Computed values

We ran r²SCAN on a (10-1)-oriented surface of AgHg12Cd11O24 (space group C2/m) and found that its VBM depth below vacuum is 5.20 eV.
We ran r2SCAN+U on Mg7SnMo16O32 (space group I-42m) and found that its magnetic moment is 0.00 μ_B/atom.
We ran r2SCAN+rVV10 on interstitial S in MgHg2Se2S (space group Cmc21) and found that its binding energy of a single interstitial S atom is -0.81 eV, its change in cell volume induced by one extra sulfur atom is 16.8 Å^3 and its change in the cell's net magnetic moment due to a single sulfur interstitial is 0.00 μ_B.
We ran an optimally tuned hybrid (PBE-based, with a spin-orbit correction) on defect chalcopyrite CdGa2Se4 and found that its calculated optimally tuned hybrid-functional separation between the lowest direct gap and the fundamental gap is 0.00 eV.